{"formula": "a-SiO2 with an OH site density of 4.1 sites/nm²", "case": "reaction O-H* + Hf(NMe2)4 → O-Hf(NMe2)3* + HNMe2 (Hf(NMe2)4 = tetrakis(dimethylamido)hafnium) at a full inhibitor layer of (dimethylamino)dimethyl(octyl)silane (bound by SiMe2(nOct)(NMe2) + H* → SiC10H23* + C2H7N; 2.8 per nm²), less one molecule per cell,, 1.45 nm² supercell", "xc": "ωB97M-V//r2SCAN+rVV10", "remark": "not checked against measurements; one patch of a glass that a learned potential made; the reference layer relaxed to a lower form; the slab has a lower form", "TS energy relative to separated reactants [eV]": -0.38, "activation barrier from the adsorbed state [eV]": 0.61, "energy change of reaction from isolated reactants to adsorbed products [eV]": -1.71, "reaction energy including product desorption, relative to the separated reactants [eV]": -1.08}
{"formula": "wurtzite CoO(0001) with 5.7 bridging OH per nm² (a model of cobalt's native oxide)", "case": "reaction [C2H5O]* + Ru(tmm)(CO)3 → [C2H5O]Ru(tmm)(CO)2* + CO (Ru(tmm)(CO)3 = tricarbonyl(trimethylenemethane)ruthenium) at a full inhibitor layer of ethanol (bound by EtOH + OH* → C2H5O* + H2O; 5.7 per nm²), 1.40 nm² cell, gas at 10 Pa", "xc": "transition-state theory on r2SCAN+rVV10", "remark": "not checked against measurements; from a constrained structure, not a true saddle; with estimated vibrations", "activation energy for reaction out of the adsorbed state from the Arrhenius equation at 250 °C [eV]": 4.34, "log10 of the frequency factor for reaction of the adsorbed molecule in s⁻¹ at 250 °C": 13.0, "decadic logarithm of the rate coefficient in s⁻¹ for reaction out of the adsorbed state at 250 °C": -28.8, "log10 of the probability of reaction per gas-surface collision at 250 °C": -43.7}
{"formula": "Cu (111), bare", "case": "reaction [C4H9S]* + SiH3(NSi2H6) → NSi2H6* + [C4H9S]SiH3 at a full inhibitor layer of butanethiol (bound by BuSH → C4H9S* + ½ H2; 6.1 per nm²), less one molecule per cell,, 1.48 nm² periodic slab, gas held at 10 Pa", "xc": "transition-state theory on rev-vdW-DF2//r2SCAN+rVV10", "remark": "not checked against measurements; an unconfirmed saddle; other bonds change too; with estimated vibrations", "base-10 logarithm of the per-site net rate in s⁻¹ at 150 °C, assuming no competing reactions": -25.1, "base-10 logarithm of the per-site net rate in s⁻¹ at 250 °C, assuming no competing reactions": -20.7, "base-10 logarithm of the per-site net rate in s⁻¹ at 350 °C, assuming no competing reactions": -17.7}
{"formula": "bare TiN(100)", "case": "reaction Hf(OtBu)4 → C16H35HfO4* + H* (by C-H scission, with the H going to the surface's N; Hf(OtBu)4 = tetrakis(tert-butoxo)hafnium), 1.78 nm² cell, gas at 10 Pa", "xc": "transition-state theory on r2SCAN+rVV10", "remark": "this method missed its lab check on sticking probabilities", "log10 of the frequency factor for reaction of the adsorbed molecule in s⁻¹ at 250 °C": 12.5, "decadic logarithm of the rate coefficient in s⁻¹ for reaction out of the adsorbed state at 250 °C": 1.0}
{"formula": "W (110), bare", "case": "HfCl4 adsorbed on a full inhibitor layer of phenol (bound by phenol → C6H5O* + ½ H2; 2.7 per nm²), less one molecule per cell,, 1.48 nm² supercell", "xc": "optB88-vdW//r2SCAN+rVV10", "remark": "not checked against measurements", "non-dissociative adsorption energy (negative if bound) [eV]": -2.27}
{"formula": "Ru (0001), bare", "case": "reaction [C4H10O3Si]H* + Hf(NMe2)4 → [C4H10O3Si]Hf(NMe2)3* + HNMe2 (Hf(NMe2)4 = tetrakis(dimethylamido)hafnium) at a full inhibitor layer of butyltrihydroxysilane (bound by Si(nBu)(OH)3 → SiC4H11O3* + ½ H2; 5.1 per nm²), less one molecule per cell,, 1.57 nm² supercell", "xc": "r2SCAN+rVV10", "remark": "the reference layer relaxed to a lower form", "Bader charge on the reacting O atom in the transition state [e]": -1.56, "Bader charge on the reacting H atom in the transition state [e]": 0.54, "Bader charge on the reacting Hf atom in the transition state [e]": 2.41, "Bader charge on the reacting N atom in the transition state [e]": -1.26}
{"formula": "a-HfO2 with an OH site density of 6.7 sites/nm²", "case": "reaction O-H* + HfCl4 → O-HfCl3* + HCl at a full inhibitor layer of phenylphosphonic acid (bound by PhPO3H2 + OH* → PC6H5O3* + H* + H2O; 3.3 per nm²), less one molecule per cell,, 1.19 nm² supercell", "xc": "rev-vdW-DF2//r2SCAN+rVV10", "remark": "not checked against measurements; from a constrained structure, not a true saddle; one patch of a glass that a learned potential made; the true top may be higher", "TS energy relative to separated reactants [eV]": -0.19, "activation barrier from the adsorbed state [eV]": 1.11, "shift of the transition-state energy by the inhibitor, inhibited less uninhibited surface, each at its best site [eV]": 1.13}
{"formula": "dimerized Ge(100)-(2×1) surface saturated with one H atom per dimer atom", "case": "reaction Ge-H* + PH2(tBu) → Ge-tBu* + PH3 (PH2(tBu) = (tert-butyl)phosphine), 1.28 nm² supercell", "xc": "optB88-vdW//r2SCAN+rVV10", "remark": "not checked against measurements", "reaction energy including product desorption, relative to the separated reactants [eV]": -0.41}